Calculated properties

Within r2SCAN+U+rVV10, MgMo3F20 (P21/c) is found to have a ΔE_f of -2.66 eV per atom. Within r2SCAN+rVV10, Li4Hg29Mn2Se32 (lithium mercury manganese selenide) (No. 35) (remark: the magnetic order is undecided) is found to have a highest magnetic moment on any atom of 4.25 μB, a μ_0M of 0.00 T and a Fermi-level spin polarization magnitude of 0.00 %. Mg9Sb2Te6 (P-3m1) was studied in r2SCAN+rVV10, where its ΔE_f equals -0.83 eV per atom. Within a learned potential, on a structure that the potential relaxed and DFT didn't, Sr3La4O9 (strontium lanthanum oxide) (No. 15) is found to have a MLIP-relaxed volume (no DFT relaxation) of 18.47 Å3/atom, a MLIP formation energy (MLIP-relaxed structure, no DFT relaxation) of -3.335 eV per atom and an energy relative to competing phases from a machine-learning potential, on a geometry optimized with the potential but not with DFT of 164 meV atom⁻¹. Within HSE06, Li2CaGd4Mg4Si4O16F8 (I4122) is found to have a calculated bandgap energy of 5.90 eV. Within r2SCAN, intermetallic MnSn (No. 191) is found to have a volumetric mass density of 7.18 g cm⁻³, an energy relative to competing phases of 10 meV atom⁻¹, a cohesive energy (E_coh) of 3.29 eV per atom and a D(E_F) of 0.41 per eV per atom. Within the study of a defect (r2SCAN+rVV10, against HSE06's band edges), a H_i center in BeGeAs2 (No. 33) is found to have a ΔE_f of the defect at midgap under optimal growth conditions for its formation of 2.19 eV. Within r2SCAN, the (20-1) surface of Cu2VI5 (copper vanadium iodide) (No. 8) (slab: large) is found to have an E_ads of H2O (r2SCAN) of -0.24 eV. Within r2SCAN, W4O11Te2 (No. 139) is found to have a magnetic moment per atom of 0.00 μB per atom. Within r2SCANh, zinc-blende gallium nitride (No. 216) is found to have a magnetic moment per atom of 0.00 μB per atom. The (100) surface of Mg2Ir5BeB2 (P4/mbm) was studied in r2SCAN, where its work function φ equals 4.50 eV. zinc-blende ruthenium carbide was studied in r2SCAN+rVV10, where its cell volume per atom equals 11.6 Å3/atom. Within r2SCAN, Ti6C2N (No. 136) is found to have a ΔE_f of -0.99 eV per atom. Within r2SCAN, LaThB4C2 (No. 166) is found to have a surface energy γ of the lowest-energy face in its most stable termination of 0.82 J m⁻² and a work function of the most stable termination of the lowest-energy surface of 3.28 eV. Within r2SCAN, Co3IrSi8 (cobalt iridium silicide) (No. 221) is found to have a mean formation energy of a set of vacancies of 1.59 eV. Within r2SCAN, Mg3ScN3 (magnesium scandium nitride) (No. 194) is found to have a calculated bandgap energy of 2.28 eV. Within r2SCAN+rVV10, Zn7GeF16(100) (No. 6) is found to have a specific surface energy of 0.63 J m⁻². Within r2SCAN, CsIr2As2 (cesium iridium arsenide) (No. 139) (face: (0 0 1)) is found to have a relative area of the {001} form in the equilibrium morphology of 48 %. Mg12SbTe10I (P-4m2) was studied in r2SCAN+rVV10, where its rigidity modulus equals 13 GPa and its Young's modulus equals 34 GPa. Experiment gives ZrCl2 (phase not stated) a formation enthalpy of -502 kJ/mol (298.15 K). zirconium dichloride (ZrCl2) (No. 2) was studied in r2SCAN+rVV10, where its ΔE_f equals -1.96 eV per atom. intermetallic Ti5CuAl4 (No. 83) was studied in r2SCAN, where its bulk modulus equals 118 GPa. intermetallic ScRu3Al2(11-20) (No. 164) was studied in r2SCAN (remark: on (11−20), with the saddle 0.36 eV below the gas), where its r2SCAN activation energy for N2 dissociation from the gas phase equals 0.00 eV. The (310) surface of B2AsP (Cmmm) was studied in r2SCAN, where its specific surface energy equals 1.28 J m⁻². Within HSEsol, KCu3Ni3Sc(P2O7)4 (No. 3) is found to have a calculated bandgap energy of 3.50 eV. The (010) surface of Pb2PdSn3O12 (lead palladium tin oxide) (No. 65) was studied in r2SCAN+rVV10, where its valence band maximum below the vacuum level equals 7.48 eV. LiPt5Cu3 (P-3m1) was studied in PBEsol, where its bulk modulus equals 213 GPa. Within r2SCAN, InW3Te3 (indium tungsten telluride) (No. 176) is found to have a cell volume per atom of 26.6 Å3/atom. CuZn2AlTe4 (I-42m) was studied in r2SCAN, where its cell volume per atom equals 28.0 Å3/atom. Within r2SCAN, lithium zirconate (Li2ZrO3) (No. 15) is found to have a rigidity modulus of 52 GPa and a Young's modulus of 133 GPa. Cs2AgScF6 (Fm-3m) was studied in HSE06, where its calculated bandgap energy equals 5.73 eV. Within r2SCAN+U, beryllium tungstate (BeWO4) (No. 152) is found to have a cell volume per atom of 14.5 Å3/atom. Li2PtSb (lithium platinum antimonide) (No. 216) was studied in r2SCAN+rVV10, where its rigidity modulus equals 36 GPa and its Young's modulus equals 95 GPa.